Computed values

PBEsol predicts that In2AlP2As (No. 44) ([010] axis strained uniaxially by -2%) (remark: doubtful) has a mean electronic relative permittivity of 10.83 and a long-wavelength refractive index (mean over directions) of 3.290.

PET-OMAD-S (machine-learned potential) gives GaAl2 (No. 164) a formation energy of 0.01 eV/atom.

PBE gives ZrN (P63/mmc) (remark: doubtful) a mean Fermi velocity of 5.681 10⁵ m/s.

B3LYP gives KBiZr2O6 (No. 38) a calculated band gap of 5.20 eV.

LDA predicts that W3Nb3PtAg (Pmmm) (on the lattice of W3Mo3PtAg) has a calculated band gap of 0.00 eV.

PBE+U predicts that NiZn3Ge2O8 (No. 26) has a largest spin moment on one atom of 1.800 μB.

GLLB-SC predicts that double perovskite Cs2AgAsBr6 has a calculated band gap of 1.36 eV.

GFN1-xTB (tight binding) predicts that Mo2S3Se (P3m1) (+3.6% shear strain between [11-20] and [0001]) (remark: doubtful: it relaxed to a cell whose proportions differ from the given one's by over 8%; without LO-TO splitting) has a highest zone-center phonon of 398 cm-1.

PBEsol predicts that rhombohedral barium metatitanate ((0001)-plane biaxial strain: +1%) has an electron effective mass of 1.20 m_e. Measurements on unstrained BaTiO3 (P4mm) find an electron mass of 6.5 m_e.

PBE predicts that RuNbO4 (No. 65) has a lattice constant a of 6.698 Å, a lattice constant b of 6.737 Å, a lattice constant c of 3.047 Å, a density of 6.230 g/cm³, a mean distance to the nearest neighbour of 2.014 Å and a shortest distance from Ru to another atom of 2.030 Å.

LAK predicts that Ga4Al3As7 (No. 160) (R3m ordered phase, 14% dissimilar pairs) has a hole mass (harmonic mean over directions) of 0.232 m_e.

GFN1-xTB (tight binding) gives rhombohedral tungsten(IV) sulfide a lowest optical phonon at the zone centre (negative if imaginary) of 309.9 cm⁻¹.

LDA predicts that MnTiPSb (No. 156) (under 2 GPa) has a magnetic moment of 0.63 μB/atom.

PBEsol gives NbTi2Si2Ge (No. 10) a volume of 15.2 Å³/atom.

PBE gives LuSiGeNbO8 (I-4m2) (at 2 GPa) a static dielectric constant of 16.7.

PBE+D3(BJ) predicts that CuYTe2 (No. 115) (in the CuBiTe2 lattice) has a mean distance to the nearest neighbour of 2.863 Å and a mean distance from the Y site to its 4 nearest neighbours of 2.863 Å.

LAK gives ordered Hf0.5Zr0.5O2 (No. 65) (remark: doubtful: it includes the strain energy of another functional's geometry) an energy relative to the R-3m structure of -58.24 meV/atom.

LDA gives CsCl-type HfCo (under 4 GPa) (remark: not the ground state) a density of states within about 0.2 eV of the Fermi level of 1.056 states/eV per atom and a mean Fermi velocity of 4.132 10⁵ m/s.

LDA predicts that ordered Cd0.25Mg0.75Te (No. 115) (remark: doubtful: it includes the strain energy of another functional's geometry) has a formation energy of -0.71 eV/atom.

PET-MAD-S 1.6 (machine-learned potential) gives Rb5AgSe3 (P-62m) an elastic constant C11 of 24.03 GPa, an elastic constant C12 of 20.57 GPa, an elastic constant C13 of -0.13 GPa, an elastic constant C33 of 16.72 GPa and an elastic constant C44 of -2.51 GPa.

AM05 gives 3R-InCuO2 (under 1.5 GPa) (remark: doubtful) a hole mass (harmonic mean over directions) of 3.506 m_e.

LDA predicts that CeOTe (No. 156) ((11-20)-plane biaxial strain: -1.6%) has a largest spin moment on one atom of 0.113 μB.

CHGNet 0.3.0 (machine-learned potential) gives Nb3WO8 (Cmmm) (remark: doubtful: it relaxed to a cell whose proportions differ from the given one's by over 8%) a lowest optical phonon at the zone centre (negative if imaginary) of 50.01 cm⁻¹.

PBE gives Ga5AlN6 (No. 146) ([0001] axis strained uniaxially by -1.6%) a hole mass (harmonic mean over directions) of 0.451 m_e, an energy relative to the unstrained cell of 3.141 meV/atom and a uniaxial stress, positive in tension of -5.304 GPa.